Simulation summary

orthorhombic LaNb$_3$O$_9$ (P2$_1$2$_1$2$_1$) by HSE06 -> calculated min. direct gap 3.66 eV
monoclinic IrPtGe$_2$ (P2$_1$/m) by r²SCAN -> formation energy -0.45 eV/atom
Mo7Si16PO48 (P1) by r2SCAN+U -> bulk modulus K 118 GPa
B20 FeGe(201) surface by r²SCAN -> WF 4.47 eV